DFT results

Formula, Space group, Theory, Remark, ΔHf [eV/atom]
Bi2TiAlO6, P4/mmm, optB88-vdW, doubtful: it includes the strain energy of another functional's geometry, -2.27